Simulation summary

[r²SCAN on r²SCAN+rVV10 geometries] O(2×2)/Ru(0001) surface with hcp-site O at 1/4 ML coverage, surface Ru atom (bonded to H and 9 Ru, and to Si of the adsorbate; 1.1 Å below the adsorbate-free surface's top heavy atom) beside reacted SiHCl3 (split into Cl2Si (on O and Ru), H (on Ru) and Cl (on Ru)), coverage 0.99 per nm² (remark: other products may be lower): ground-state QTAIM charge of Ru = -0.22 e, final-state Bader charge of Ru, including the core-hole charge = -0.51 e